Calculated properties

r2SCAN+SOC gives a substitutional copper impurity at the silver site in Ti$_{2}$Ag (space group I4/mmm) (1 in 9) a mean density of states in a window of roughly ±0.4 eV centred on E$_{F}$ of 0.721 states/eV per atom.
r2SCAN meta-GGA gives a neutral molybdenum monovacancy in MoSiC$_{2}$ (space group P-4m2) (32-atom cell, from the pure elements) a formation energy E$_{f}$ of 1.52 eV.
r2SCAN meta-GGA predicts that a substitutional bromine impurity at the sulfur site in BeCd$_{3}$S$_{4}$ (space group I-42m) (25% Br) has a lattice parameter a of 5.721 angstrom, a lattice constant c of 11.36 angstrom, an avg. dopant–NN distance of 2.293 angstrom and a volumetric strain based on volume per atom of 2.529 %.
HSE06 hybrid DFT predicts that a (10-10)-oriented film of CsVMo$_{2}$O$_{8}$ (about 15 Å thick) has an electron affinity of 3.59 eV.
SevenNet-l3i5+D3(BJ) (machine-learned potential) predicts that Si$_{5}$Ge$_{3}$O$_{16}$ (space group P1) has an energy relative to the composition-weighted average of SiO$_{2}$ and GeO$_{2}$ in their C2/c forms of 8.427 meV atom⁻¹.
r2SCAN meta-GGA predicts that Mn$_{2}$TiSe$_{4}$ (space group P-1) has a calculated E$_{gap}$ of 0.00 eV.
r2SCAN meta-GGA gives a substitutional mercury impurity at the indium site in Pt$_{7}$In (space group Fm-3m) (1 in 4) (remark: doubtful) a substitutional energy of 1.57 eV.
HSE06 hybrid DFT gives a (100)-oriented Ti$_{2}$Ni$_{2}$CuAl$_{5}$ surface (space group P4/mbm) (17.4 Å film) a mean density of states in a window of roughly ±0.2 eV centred on E$_{F}$ of 0.300 states/eV per atom.
rVV10 gives a sheet of AlPSe3 (space group R3) (2 layers) an energy of cleavage of 0.38 J m⁻².
GGA-PBEsol gives a substitutional zinc impurity at the gallium site in Sc$_{4}$PdAu$_{2}$Ga (space group R-3m) (1 in 4) a substitutional energy of 0.47 eV.
r2SCAN meta-GGA predicts that a neutral Ir vacancy (next to 12 Ir) in WIr7 (space group Fm-3m) (32-atom cell) has a mean density of states in a window of roughly ±0.4 eV centred on E$_{F}$ of 0.733 states/eV per atom.
GGA-PBEsol gives Ca2Rh2Zn (space group C2/c) a cell volume per atom of 19.9 Å³ per atom.
HSEsol gives a freestanding sheet of MgZnSn$_{6}$O$_{8}$ (remark: doubtful: it includes the strain energy of another functional's geometry) a mixing energy relative to isostructural MgSn$_{3}$O$_{4}$ and ZnSn$_{3}$O$_{4}$ sheets of 2.092 meV atom⁻¹.
r2SCAN meta-GGA predicts that ScCo4Al (space group F-43m) has a M$_{tot}$ per cell of 23.53 μ_B and a largest atomic spin magnetic moment of 1.704 μ_B.
r2SCAN meta-GGA gives MgPt$_{6}$Sn (space group P4/mmm) a mean density of states in a window of roughly ±0.4 eV centred on E$_{F}$ of 0.593 states/eV per atom.
rVV10 predicts that Mn2CoO6 (space group C2/m) (remark: not the ground state) has a cell volume per atom of 10.5 Å³ per atom.
DSH gives BiCrF$_{6}$ (space group R-3) a calculated largest spacing between adjacent energy levels near the Fermi level of 8.164 eV, a calculated highest occupied to lowest unoccupied eigenvalue gap of 8.164 eV and a largest atomic spin magnetic moment of 2.921 μ_B.
r2SCAN meta-GGA gives a substitutional ruthenium impurity at the gold site in Nb$_{3}$Au$_{2}$ (space group I4/mmm) (1 in 10) a lattice parameter a of 3.387 angstrom, a lattice constant c of 15.36 angstrom, an average of the 14 shortest interatomic distances from the doping site of 3.011 angstrom and a volumetric strain based on volume per atom of -0.383 %.
r2SCAN meta-GGA predicts that In5GeSe3S (space group Cm) has a density ρ of 6.344 g/cm3, an average distance from each atom to its closest neighbor of 2.811 angstrom, a lattice parameter a of 12.93 angstrom, a b-axis length of 5.733 angstrom, a lattice constant c of 9.141 angstrom and a conventional unit cell angle β of 134.9 degrees.
r2SCAN meta-GGA predicts that the (010) face of BaSi (barium monosilicide) (space group Pnma) (8.1 Å film) has a vacuum work function of 2.57 eV.
rev-vdW-DF2 gives a freestanding sheet of HfZr$_{2}$S$_{3}$Se$_{3}$ (space group R3) (3 layers) (remark: doubtful) an electron affinity of 5.38 eV.
PET-OMat-S (machine-learned potential) predicts that MgScNiCu (space group F-43m) has a Hill-averaged shear modulus G$_{H}$ of 35.15 GPa, a Hill-averaged Young's modulus of 93.36 GPa, a second-order elastic constant C$_{11}$ of 119.4 GPa, a second-order elastic constant C$_{12}$ of 75.91 GPa, a second-order elastic constant C$_{44}$ of 48.50 GPa and a Hill-averaged Poisson ratio of 0.328.
r2SCAN+rVV10 gives CoPt$_{2}$Ni$_{2}$Si$_{4}$ (space group P3m1) a cell volume per atom of 13.7 Å³ per atom.
DFT-LDA gives a freestanding sheet of HfTeSe$_{4}$ (space group P2/m) (2 layers) a calculated direct band gap of 0.971 eV.